Al$_{31}$C$_{32}$SnV$_{64}$ (P-6m2, #187); DFT-r2SCAN; ρ$_{calc}$ 5.03 g/cc; energy above the lowest-energy combination of other phases 1 meV/atom; cohesive energy (E$_{coh}$) 5.72 eV atom⁻¹; density of states at the Fermi level 0.58 per eV per atom
HfISe (Pmmn, #59); DFT-r2SCAN; ρ$_{calc}$ 7.11 g/cc; energy above the lowest-energy combination of other phases 26 meV/atom; cohesive energy (E$_{coh}$) 4.63 eV atom⁻¹; density of states at the Fermi level 0.34 per eV per atom
CHf$_{6}$N$_{2}$ (C2/m, #12); DFT-r2SCAN; ρ$_{calc}$ 12.95 g/cc; energy above the lowest-energy combination of other phases 67 meV/atom; cohesive energy (E$_{coh}$) 7.26 eV atom⁻¹; density of states at the Fermi level 0.46 per eV per atom
La3Cu28GeO48 (Cm); r²SCAN+U; ρ$_{calc}$ 6.49 g/cc; energy above the lowest-energy combination of other phases 147 meV/atom
Al$_{8}$As$_{7}$N (C2, #5), nonmagnetic calculation; r²SCAN+rVV10; ρ$_{calc}$ 3.79 g/cc; cohesive energy (E$_{coh}$) 4.16 eV atom⁻¹
C$_{3}$Ce$_{3}$Fe (P6$_{3}$/m, #176); DFT-r2SCAN; ρ$_{calc}$ 6.86 g/cc; energy above the lowest-energy combination of other phases 58 meV/atom; cohesive energy (E$_{coh}$) 5.85 eV atom⁻¹; density of states at the Fermi level 0.77 per eV per atom
Ag$_{16}$O$_{32}$SbSi$_{7}$Zn$_{8}$ (P1, #1); r²SCANh; ρ$_{calc}$ 6.05 g/cc; energy above the lowest-energy combination of other phases 40 meV/atom
Y12Ni6Sb (Im-3); DFT-r2SCAN; ρ$_{calc}$ 5.54 g/cc; energy above the lowest-energy combination of other phases -3 meV/atom; cohesive energy (E$_{coh}$) 4.61 eV atom⁻¹; density of states at the Fermi level 0.90 per eV per atom